Crystal & Space group & Functional & Formation enthalpy [eV per atom] \\
\hline
Au5 Ba2 Ga3 & P4̄m2 & r²SCAN & -0.58 \\